Ta4Ni3CuSi4 in Pm by DFT-r2SCAN => volume 13 Å³/atom